First-principles data

[WC] A15 Nb3Ge [Pm-3n]: density of states within about 0.4 eV of the Fermi level = 1.117 states/eV per atom
[PBEsol] Mo₃Nb₂Se₁₀, iron on the niobium site (site 2 of 2) in a sheet, 1 in 4: density of states within about 0.4 eV of the Fermi level = 0.220 states/eV per atom, spin polarisation near the Fermi level = -3.60 %, net spin moment of the cell = 0.888 μB, largest spin moment on one atom = 0.166 μB
[MS-PBEl] Ti3CuAl8 [Imm2], neutral Ti vacancy (site 2 of 3), 24-atom cell: density of states within about 0.4 eV of the Fermi level = 0.474 states/eV per atom
[HSE06] SiCO4 [P1]: volume = 11.9 Å³/atom